Calculated properties

Ba₃PdAg₃ in C2/m by r²SCAN -> electric field gradient Vzz at Pd 7.58 ×10²¹ V/m², ηQ(Pd) 0.47, unsigned quadrupole coupling constant (QCC) of Pd 121 MHz, highest nuclear quadrupole resonance frequency of palladium 34.9 MHz
C₁₆H₁₂K₂N₄O₂₂U in P1̄ by r²SCAN+U -> energy above the hull (EAH) 137 meV per atom, mass per unit volume 2.36 g/cc